DFT results

| crystal | space group | method | average imaginary part of the interband relative permittivity (800–2500 nm) |
|---|---|---|---|
| CeMoN3 | Pnma | r2SCAN | 19 |
| Y₂LaCaTe₄ | P2/m | r²SCAN+rVV10 | 7.3 |
| GaIrNiNb | I4̄m2 | r2SCAN | 29 |
| La2Pt9Al | Cmmm | r2SCAN | 45 |
| MoTi₃C₄ | R3̄m | r2SCAN | 36 |
| GaZnSr | Imm2 | r2SCAN | 28 |
| ordered BaGa₁.₅Al₂.₅ | P4̄m2 | r2SCAN | 26 |
| Au₂Cu | I4/mmm | r2SCAN | 11 |
| RhMoW | I4mm | r2SCAN | 49 |
| PdTi₃N | I4/mcm | r2SCAN | 32 |
| InTiZr₂C | P4/mmm | r2SCAN | 18 |
| PtNi₃La₂As₄ | P4̄m2 | r2SCAN | 32 |
| Al₇Ta₆ | R3̄m | r2SCAN | 37 |
| AuZr₅Sb₃ | P6₃/mcm | r2SCAN | 38 |
| Sn₂InRh₂ | Pmmn | r2SCAN | 31 |
| Hf₃N₂ | P3̄m1 | r2SCAN | 29 |
| ZrTi3 | Pmmn | r2SCAN | 47 |
| ordered CaZn₂Sn₀.₅Ge₁.₅ | P4̄m2 | r2SCAN | 18 |
| Zr₂BaN₃ | Immm | r2SCAN | 5.5 |
| ZnFe₄ | I4/m | r2SCAN | 22 |
| PrRhSn | P-62m | r2SCAN | 25 |
| ZrCu₂Ge | Cmcm | r2SCAN | 26 |
| Cu₂Rh₄B₃ | Amm2 | r2SCAN | 28 |
| Ga₆Ti₅Hf | Immm | r2SCAN | 20 |